Computed values

4H-SiC in P6$_{3}$mc, Mg substitutional on Si paired with a Si-on-C antisite defect (Mg$_{\mathrm{Si}}$–Si$_{\mathrm{C}}$), cubic-like C and Si lattice sites, q = +2: m$_{tot}$ = 2 μ_B, q = +1: m$_{tot}$ = 1 μ_B, metastable geometry used for q = +1 by DD-r²SCAN (remark: one charge is never the lowest (negative U); it has rearranged away from the named sites; such values missed their lab check) → spectral width of the emission at T = 0 K (e⁻ capture, initial q = +2) 0.35 eV, full width at half maximum of the emission band at 0 K for hole capture at charge +1 0.37 eV
monoclinic HfO2 in P21/c, interstitial H next to interstitial O, net spin 1 μB at charge 0 and 0 μB at charge -1 by HISS (remark: one charge is never the lowest (negative U); such values missed their lab check) → spectral width of the emission at T = 0 K (e⁻ capture, initial q = 0) 0.65 eV